DFT results

r²SCAN predicts that the substitutional Al-S pair (both on Cu sites) in Cu in Fm-3m (108-site cell, d_pair = 3.72 Å, site-to-site distance 3.57 Å, 4 host neighbors in common) (remark: this method missed its lab check on indium's pairs in Cu and Ag) has an E_b (positive if bound) of -0.024 eV.

optB88-vdW//rev-vdW-DF2 gives cyclo[C(CH2CH2)CHCHCHCH]* → cyclo[C(CHCH2)CHCHCHCH]* + H* on Mo(110) (remark: not checked against measurements) a surface reaction energy ΔE, each adsorbate in its own cell of -0.84 eV.